{"formula": "Y2Ni2Bi(010)", "sg": "Cmmm, no. 65", "xc": "PET-MAD, on structures that it relaxed and DFT didn't", "remark": "on (010), next to Ni and Y", "energy of H2O's fragments side by side by a learned potential, which relaxed the structures [eV]": -2.16}
{"formula": "Ta5Al3B", "sg": "P63/mcm", "case": "(10-10) surface", "xc": "PET-MAD, on structures that it relaxed and DFT didn't", "remark": "on (10−10), next to Al and Ta", "energy of H2O's fragments side by side by a learned potential, which relaxed the structures [eV]": -2.22}